According to DFT-PBEsol, ScAgS2 (P-421m) has an E_f of -1.25 eV/atom. According to DFT-PBEsol, Zr₄AlC₂Sb (P6̄m2, hexagonal) has an E_f of -0.80 eV/atom. According to DFT-r2SCAN, scandium aluminum nitride (Sc₅AlN₆) (Cmmm, orthorhombic) has an E_f of -1.99 eV/atom. At the DFT-r2SCAN level, K₃H₂F (Immm, orthorhombic) shows an E_f of -1.16 eV/atom. According to DFT-r2SCAN, strontium ruthenium mercury hydride (SrRuHgH₆) (R3m, rhombohedral) has an E_f of -0.24 eV/atom. According to WC, barium magnesium rhodium nitride (BaMgRh₂N₂) (P4/mmm, tetragonal) has an E_f of -0.35 eV/atom. At the DFT-r2SCAN level, intermetallic Ti₃Ru₄Ir (R3̄m, rhombohedral) shows an E_f of -0.52 eV/atom. At the DFT (LDA) level, silver tin gallium fluoride (AgSnGaF₆) (P3, trigonal) shows an E_f of -2.38 eV/atom. At the DFT-r2SCAN level, CaTlInBr₂Cl₂ (Cm, monoclinic) shows an E_f of -1.68 eV/atom. At the PET-OMat-S (machine-learned potential) level, NiCuGa2 (I-4m2) shows an E_f of -0.18 eV/atom. At the DFT (LDA) level, Zr₂Ta₂SiGe (Cmcm, orthorhombic) (remark: doubtful: it includes the strain energy of another functional's geometry) shows an E_f of -0.72 eV/atom. According to PBEsol+D3(BJ), In₂Ga₂TeSe₅ (Cm, monoclinic) (remark: doubtful: it includes the strain energy of another functional's geometry) has an E_f of -0.48 eV/atom. At the vdW-DF3-opt1 level, SiAsS (P-1) shows an E_f of -0.35 eV/atom. Experimentally, NbNi (phase not stated) has a formation enthalpy of -45.2 kJ/mol. According to DFT-PBEsol, intermetallic NbNi (Pmma, orthorhombic) has an E_f of -0.17 eV/atom. According to DFT (LDA), intermetallic TiCu₂ (P6/mmm, hexagonal) has an E_f of -0.14 eV/atom. According to SOGGA, intermetallic CuGaSn (P4/nmm, tetragonal) (remark: doubtful: it includes the strain energy of another functional's geometry) has an E_f of -0.05 eV/atom.